First-principles data

## a-In–Ga–Zn–O with cation ratio In:Ga:Zn = 1:1:2, O atom (neighbours Ga at 1.86 Å (which has 3 O), Zn at 2.01 Å (4 O), Zn at 2.04 Å (4 O), Zn at 2.06 Å (4 O); H at 2.14 Å; 2.14 Å from the defect) at an O vacancy with one H 3.4 Å away (charge 0; as H on metal; the missing O was bonded to 2 Ga and 1 Zn; the metals nearest to the vacant site are Ga at 1.3 Å, Ga at 2.0 Å, Zn at 2.6 Å, Zn at 3.1 Å and Zn at 3.4 Å)
HSE06 on r2SCAN geometries results
remark: not checked against measurements; a learned potential made the glass; this form is never the stable one in HSE06
A_iso(¹⁷O): -44.4 MHz
¹⁷O hyperfine principal value (smallest in magnitude): -31.3 MHz
principal ¹⁷O HFCC (middle in magnitude): -31.7 MHz
largest-magnitude principal value of the ¹⁷O hyperfine tensor: -70.1 MHz

## sp²-bonded a-BN with one extra Co atom, charge state 0, ground-state site in each structural model, averaged over models
PBEsol on r2SCAN geometries results
remark: not checked against measurements; the glass is a bond-switching model; the glass settled further in some cells; charge or spin leaves the guest in some cells; an electronic state is unsure; this method may prefer other sites
insertion energy relative to bulk Co: 2.02 eV
solution energy relative to a free Co atom: -3.80 eV

## non-crystalline Si3N4 functionalized with NH2 at 4.3 groups/nm² and NH at 4.3 groups/nm², C atom (in a molecule with no bond to the surface; bonded to H and 2 C; one of 5 alike) of intact adsorbed aniline, coverage 0.86 × 10¹⁴ cm⁻²
r2SCAN+rVV10 results
remark: one small patch, and a learned potential made the glass; the surface is metastable, as it has a lower form
C–H bond length: 1.08 Å
minimum bond distance r_min(C–C): 1.39 Å
maximum bond distance r_max(C–C): 1.40 Å
vertical position with respect to the top non-H surface atom prior to adsorption: 1.9 Å

## gallium nitride, N_i–P_N pair, charge -1, C1 symmetry, local vibrational mode: the 2nd highest of 3 found about its light atoms, in a phonon gap
r²SCAN results
fractional contribution of the defect's nitrogen atom to the kinetic energy of the mode: 0.59
kinetic energy distribution (KED) fraction for one gallium atom 1.98 Å from the defect's nitrogen: 0.08
fractional contribution of the defect's phosphorus atom to the kinetic energy of the mode: 0.07
kinetic energy distribution (KED) fraction for one gallium atom 2.15 Å from the defect's phosphorus: 0.03
kinetic energy distribution (KED) fraction for one gallium atom 2.04 Å from the defect's nitrogen: 0.02
polar angle θ of the displacement relative to c (defect N): 58 °

## rutile tin dioxide in P42/mnm, N_O–Ga_Sn pair, charge -1, spin 1/2, about C2v symmetry, nucleus: Sn with 6 O at 2.04 to 2.07 Å, 4.76 Å from the atom with the most spin
PBEsol on HSE06 geometries results
net spin within the atom's Voronoi cell: -0.001 electrons

## cubic yttrium oxide, Al_Y defect, on Y bonded to 6 O at 2.28 Å on average, magnetization 2 μB per cell at charge +2 and 1 μB per cell at charge +1
r²SCAN results
remark: one charge would lose its carrier to a band; such energies were too low in their lab check
vertical emission energy for recombination of a conduction band electron with the defect in charge state +2: 3.98 eV

## θ-alumina, Pd hopping between interstitial positions, path: the lowest for long-range travel along one line, charge 0
HSE06 results
remark: not checked against measurements
lowest principal value of the migration dipole tensor, P_saddle − ⟨P_ground⟩ with the ground state averaged over its orientations (positive when it dilates the lattice): -2.9 eV
middle eigenvalue of ΔP = P_saddle − ⟨P_ground state⟩, with ⟨ ⟩ the average over orientations (positive for lattice expansion): -1.7 eV
ΔP_max, largest principal elastic dipole of the transition state after subtracting the orientation-averaged ground-state dipole (positive for dilatation of the crystal): -0.5 eV

## clean C54-TiSi2(001) slab, surface Ti atom (bonded to 8 Si, and to Cl of the adsorbate; 0.1 Å above the adsorbate-free surface's top heavy atom; one of 3 alike) beside reacted WCl6 (split into Cl3W (on Si and Ti) and 3 × Cl (on Ti)), coverage 0.64 × 10¹⁴ cm⁻²
RPBE ΔSCF on r2SCAN+rVV10 geometries results
remark: its lab check passed, but had no case like this; the thin slab distorts; the surface is metastable, as it has a lower form; other products may be lower
Ti 2p3/2 binding energy shift relative to the substrate peak: 0.82 eV

## orthorhombic antimony selenide, P_i defect
r2SCAN+rVV10 with HSE06 band edges results
remark: a lower state may be missing; unreliable, as a larger cell changes the relaxation energy greatly
Franck-Condon shift dFC for capture of a hole by a center of charge +2: 0.51 eV

## amorphous Al2O3 on amorphous SiO2, O atom (bonded to 3 Al at 1.78 to 1.94 Å; 3.5 Å from the defect's centre; 3.7 Å into the amorphous Al2O3 from the other interface) at an O vacancy (charge 0; 4.4 Å into the amorphous Al2O3 from the interface) in a stack
HSE06 results
remark: one small model of the interface; includes a wider rearrangement of the stack; atoms move off their sites
q_IAO(O) in the ground state: -0.89 e

## tungsten in Pm-3n, Li diffusion via vacancies, substitutional on the W site, paired with V_W
optB86b-vdW on r2SCAN geometries results
remark: the same calculation in r2SCAN missed its lab check on differences between solutes
diffusion activation energy at the equilibrium vacancy concentration: 5.85 eV
extrinsic diffusion activation energy (fixed vacancy concentration): 2.24 eV

## α-cristobalite SiO2(101) with trimethylsiloxy and OH coverages of 2.4 and 2.4 nm⁻², one impact of a neutral 25 eV Ar atom, incident along the normal, aimed at a point 0.1 Å from the highest Si atom, on a line that passes 0.87 Å from H 2.2 Å above the top and 1.28 Å from C 1.2 Å above the top, slab at 0 K, at the moment of the greatest force on the projectile
r2SCAN+rVV10 on r2SCAN geometries results
remark: not checked against measurements; one trajectory, not a mean
PE vs. resting slab + distant projectile: 13.14 eV

## CCHCHCC* → CHCHC* + C2* on Si/Ti-terminated Ti5Si3(0001)
rev-vdW-DF2 results
remark: this method missed its lab check; the program warned about an electronic state
activation barrier relative to the adsorbed reactant: 1.01 eV

## aluminum nitride, Zn_Al–Li_Al pair, charge -1, spin 1, about Cs symmetry, nucleus: N with 3 Al at 1.85 to 1.86 Å and 1 Zn at 2.04 Å, 5.19 Å from the atom with the most spin
HSE06 results
integrated p spin density inside the atomic PAW sphere: 0.060 electrons

## elementary step CH3C(CH2)CH3* + * → CH3C(CH2)CH2* + H* on NiAl(100) with Al termination
optB88-vdW//rev-vdW-DF2 results
remark: the same calculation in rev-vdW-DF2 missed its lab check
activation barrier relative to the adsorbed reactant: 1.10 eV
Ea,app (from the gas-phase reactant): -0.57 eV

## amorphous In-Zn-O with In:Zn = 1:5, Zn atom (bonded to 4 O; 2.78 Å from the defect) at interstitial H (charge -1; as H on metal; nearest metals Zn at 1.7 Å, In at 1.9 Å, Zn at 2.7 Å, Zn at 2.8 Å and Zn at 3.0 Å)
LAK on r2SCAN geometries results
remark: such values missed their lab check; a learned potential made the glass; usually not the lowest form at this charge; includes a lasting rearrangement of the glass
⁶⁷Zn quadrupole coupling C_Q (eQV_zz/h): -19.4 MHz

## transition state in the aqueous cleavage of the Ge-Ge bond of GeH2(GeH3)-GeH3 (a cluster model of germanium) by water, 1 further explicit water, in pure water, direct path with no adduct; at this point: Ge-O forms, Ge-Ge breaks and H transfer
B3LYP-D4/C-PCM results
internuclear distance of the scissile Ge–Ge bond to the leaving group: 3.020 Å
magnitude of the imaginary frequency ν‡: 160 cm⁻¹
length of the forming Ge–O bond: 2.022 Å
angle between the forming bond and the leaving-group bond: 77 °

## substrate-free ZrO2 film 6 cation layers thick, cut parallel to the (001) plane of the monoclinic P21/c crystal, (2×1) surface supercell, unpassivated, 2 Dy_Zr + 1 V_O per 54 Å², dopants in the top cation layer
LDA on r2SCAN+rVV10 geometries results
remark: the same calculation in r2SCAN+rVV10 missed its lab check; includes the doped film's leaving its phase with the dopants in the middle
energy change on moving Dy from the film's middle to the site, negative if favorable: -0.256 eV per Dy

## SiH2Cl adsorbed on (112)-oriented, Si-terminated tetragonal WSi2 after prior adsorption of 12.9 O atoms/nm², slab area 1.24 × 10⁻¹⁴ cm² per cell
rev-vdW-DF2 results
remark: the surface itself rearranges; may include a further rebuilding of the surface
net adsorbate charge (Bader partitioning of the electron density): -0.10 e
work-function difference between the surface with and without the adsorbate: -0.06 eV
largest harmonic frequency of the adsorbed species: 2162 cm⁻¹

## monoclinic hafnium oxide in P21/c, Li_i–Vac_Hf pair, charge -1, atom: Hf with 6 O at 2.04 to 2.21 Å, 3.7 Å from the defect
r²SCAN results
ground-state q_Bader(Hf): 2.61 e
defect-induced change in the Bader charge on hafnium: -0.04 e

## bare CoSi2(111), ending in a Si-Co-Si trilayer, ordered monolayer of the thiol C18H38S (R-SH → RS* + ½ H2, R = octadecyl), areal density 5.47 nm⁻², 2-molecule supercell
r2SCAN+rVV10 on rev-vdW-DF2 geometries results
remark: this kind of calculation missed its lab check; such changes were mostly too negative
work-function modification Δϕ due to the coating: -2.21 eV

## 2H-phase WS2 (P63/mmc) with 4.17% Tc-for-W substitution (dopant concentration 7.7×10²⁰ cm⁻³), bulk layered, fixed cell of the undoped crystal (r2SCAN+rVV10), periodic neutral dopants, C2v site, SOC excluded
r2SCAN on r2SCAN+rVV10 geometries results
remark: not checked against measurements; another form is close in energy, and other methods may prefer it
mean energy of the majority-spin Tc d level in the conduction band relative to the VBM: 1.58 eV
Ed,min − EV for the majority-spin Tc d level in the conduction band: 1.20 eV
top of the Tc d level in the majority-spin channel of the conduction band above the valence band maximum: 2.14 eV
electron filling of the spin-majority Tc d-derived level in the conduction band: 0.0 %
Tc-projected weight of the spin-majority Tc d states in the conduction band: 33 %

## magnesium oxide, Pb_Mg defect, charge +1, spin 1/2, about Oh symmetry, nucleus: Mg with 6 O at 2.03 to 2.11 Å, 4.27 Å from the atom with the most spin, mean of 6 alike
HSE06 results
remark: the isotropic part lacks core polarization
isotropic part of the ²⁵Mg hyperfine tensor: -3.77 MHz
b(²⁵Mg) = (A∥ − a)/2: -0.39 MHz

## zinc-blende silicon carbide, Mo_Si defect, N↑ − N↓ equivalent to 0 μB at q = +2 and 1 μB at q = +1
HSE06 results
double donor level (2+/+) above Ev: 0.63 eV
double donor level (2+/+) below Ec: 1.60 eV